Within PBEsol, Ba2ScNbO6 in P4/mmm (-3% biaxial strain in the (001) plane) is found to have a calculated VBM–CBM gap of 0.47 eV. Within PET-OMat-S (machine-learned potential), cotunnite-type CaH2 in Pnma (-1.6% biaxial strain in the (010) plane) is found to have an E_strained − E_unstrained of 2.052 meV/atom and a mean in-plane normal stress in the tension-positive convention of -1.702 GPa. the scandium aluminum nitride Sc3AlN4 in #47 was studied in LDA, where its volume equals 10.3 Å^3/atom. Within LDA, intermetallic TaCo2 in #227 (on the lattice of HfCo2) is found to have a net magnetization of 0.21 μB per atom.